Calculated properties

MgCdPtO4 in Cc / DFT-r2SCAN / ΔHf -1.52 eV per atom
Pb2MgZn7Sn2O8 in P1, (001) surface / RPBE (remark: relaxed again to a volume 11% larger than its try's) / energy of adsorption of OH (GGA-RPBE) 0.37 eV
Sc7Ge4 in C2/m, elements: metals / DFT-r2SCAN / minimum swap energy ΔE_swap over pairs of unlike atoms 2.19 eV
CaSnF6 in R-3 / DFT-r2SCAN / CBM effective mass 0.79 m0
In3PS3 in Pmn21 / HSE06 with spin-orbit coupling where it matters, at 300 K / HSE06 hole DOS mass 2.51 m0
ZrO2 in Pbca / DFT-HSE06 / calculated E_gap 5.44 eV [lab value: ZrO2 (phase not stated): band gap = 5.7 eV (approximate)]
LiMgNiSb in F-43m / DFT-HSE06 / ΔHf -0.45 eV per atom
Y2Pd in Fd-3m, non-spin-polarized / DFT-r2SCAN / ΔHf -0.59 eV per atom